First-principles data

| crystal | symmetry | case | functional | remark | result |
|---|---|---|---|---|---|
| InP | - | nearest-neighbor P_{In}–Cd_{In} pair, charge -1, C1 symmetry, local vibrational mode: the 4th highest of 10, mostly of atoms other than the defect's P, in a phonon gap | DFT (r2SCAN) | - | fraction of the mode's kinetic energy on one P atom 2.28 Å from the defect P atom 0.24; squared amplitude of the normalised mass-weighted eigenvector on a nearby P atom (highest value among 3 such atoms) 0.21; fraction of the mode's kinetic energy on one P atom 2.26 Å from the defect P atom 0.14; mode kinetic energy fraction on the 2nd-largest contributor of 3 nearby P atoms 0.07; fractional contribution of a nearby phosphorus atom to the kinetic energy of the mode (3rd highest of 3 such contributions) 0.06; fraction of the mode's kinetic energy on one P atom 2.23 Å from the defect P atom 0.04 |
| GaN | - | nearest-neighbor Si_{Ga}–Li_{Ga} pair, charge 0, Cs symmetry, local vibrational mode: the 5th highest of 11, mostly of atoms other than the defect's Si and Li, in a phonon gap | DFT (r2SCAN) | - | mode kinetic energy fraction on the defect Si 0.03; KE(N)/KE(mode) for N at 1.79 Å from defect Si (3rd highest ratio of 3 such atoms) 0.03 |
| A-type La₂O₃ | - | nearest-neighbor Zr_{La}–Al_{La} pair, charge -1, C1 symmetry, local vibrational mode: the 3rd highest of 4 found about its light atoms, mostly of atoms other than the defect's Al | DFT (r2SCAN) | - | mode kinetic energy fraction on O at 1.78 Å from the defect's Al 0.34; mode kinetic energy fraction on O at 1.79 Å from the defect's Al 0.30; mode kinetic energy fraction on O at 1.82 Å from the defect's Al 0.15; mode kinetic energy fraction on O at 1.77 Å from the defect's Al 0.11; mode kinetic energy fraction on the defect Al 0.07 |
| CuAu-I ordered InGaAs2 | P-4m2 | vacancy of In next to interstitial H, In and Ga in alternate (001) planes (the real alloy is mostly random), charge -1, Cs symmetry, local vibrational mode: the 3rd highest of 3, a bend or wag of H across its bond to As | DFT (r2SCAN) | - | mode kinetic energy fraction on the defect H 0.97; mode kinetic energy fraction on As at 1.51 Å from the defect's H 0.02; angle between the c axis and the displacement of the defect H atom 32 degrees |
| molybdenite (MoS₂) | P6₃/mmc | nearest-neighbor P_{S}–C_{S} pair, 2H polytype, at the measured lattice, charge -1, C3v symmetry, local vibrational mode: the highest of 2, 2-fold degenerate | DFT (r2SCAN) | - | mode kinetic energy fraction on the defect C 0.92; maximum kinetic energy distribution (KED) fraction among the 3 molybdenum atoms 2.01 Å from the defect's carbon 0.03; kinetic energy fraction of the mode localized on the 2nd largest contributor of the 3 Mo neighbors at 2.01 Å from the defect C 0.03; kinetic energy fraction of the mode localised on the 3rd largest contributor of the 3 Mo neighbours at 2.01 Å from the defect C 0.03 |
| AlAs | - | nearest-neighbor Hᵢ–Va_{Al} pair, charge 0, C3v symmetry, local vibrational mode: the 2nd highest of 2, a bend or wag of H across its bond to As, 2-fold degenerate | DFT (r2SCAN) | the ground state's spin is unsure | mode kinetic energy fraction on the defect H 0.93 |
| sapphire (Al₂O₃) | - | nearest-neighbor La_{Al}–C_{Al} pair, charge +2, C1 symmetry, local vibrational mode: the 3rd highest of 3, mostly of atoms other than the defect's C | DFT (r2SCAN) | - | KE(O)/KE(mode) for O at 1.29 Å from defect C (higher ratio of 2 such atoms) 0.34; mode kinetic energy fraction on O at 1.30 Å from the defect's C 0.33; fractional contribution to the mode's kinetic energy from the smaller contributor of 2 oxygen atoms 1.29 Å from the defect's carbon 0.32 |
| Ge | - | nearest-neighbor Bi_{Ge}–B_{Ge} pair, at the measured lattice, charge 0, C3v symmetry, local vibrational mode: the highest of 2, 2-fold degenerate | DFT (r2SCAN) | - | mode kinetic energy fraction on the defect B 0.93; maximum kinetic energy distribution (KED) fraction among the 3 germanium atoms 2.13 Å from the defect's boron 0.02; kinetic energy fraction of the mode localized on the 2nd largest contributor of the 3 Ge neighbors at 2.13 Å from the defect B 0.02; kinetic energy fraction of the mode localised on the 3rd largest contributor of the 3 Ge neighbours at 2.13 Å from the defect B 0.02 |
| AlN | - | nearest-neighbor Nᵢ–B_{Al} pair, charge +3, Cs symmetry, local vibrational mode: the 3rd highest of 5, shared by the defect's N and B | DFT (r2SCAN) | the structure may be metastable in r2SCAN | mode kinetic energy fraction on the defect N 0.53; squared amplitude of the normalized mass-weighted eigenvector on one N atom at a distance of 1.30 Å from the defect N 0.19; mode kinetic energy fraction on the defect B 0.15; squared amplitude of the normalized mass-weighted eigenvector on one N atom at a distance of 1.35 Å from the defect N 0.09; angle between the c axis and the displacement of the defect N atom 57 degrees |
| ZnTe | - | nearest-neighbor Hᵢ–Va_{Te} pair, charge +1, C2v symmetry, local vibrational mode: the highest of 4 found about its light atoms, an asymmetric Zn-H-Zn stretch | DFT (r2SCAN) | - | mode kinetic energy fraction on the defect H 1; tilt of the defect H atom's oscillation direction away from ⟨110⟩ 0 degrees |
| alpha-quartz GeO₂ | P3₁21 | nearest-neighbor Hᵢ–Al_{Ge} pair, charge 0, C1 symmetry, local vibrational mode: the 3rd highest of 6, in a phonon gap | DFT (r2SCAN) | - | mode kinetic energy fraction on O at 0.98 Å from the defect's H 0.24; mode kinetic energy fraction on the defect H 0.24; mode kinetic energy fraction on the defect Al 0.19; mode kinetic energy fraction on O at 1.72 Å from the defect's Al 0.08; mode kinetic energy fraction on O at 1.73 Å from the defect's Al 0.06; normalised kinetic energy distribution (KED) weight of the Ge atom contributing more to the mode out of 2 nearby 0.04 |
| MgO | - | nearest-neighbor Ga_{Mg}–B_{Mg} pair, charge 0, Cs symmetry, local vibrational mode: the highest of 3, an asymmetric O-B-O stretch | DFT (r2SCAN) | - | mode kinetic energy fraction on the defect B 0.67; KE(O)/KE(mode) for O at 1.38 Å from defect B (higher ratio of 2 such atoms) 0.16; fractional contribution to the mode's kinetic energy from the smaller contributor of 2 oxygen atoms 1.38 Å from the defect's boron 0.16; tilt of the defect B atom's oscillation direction away from ⟨110⟩ 0 degrees |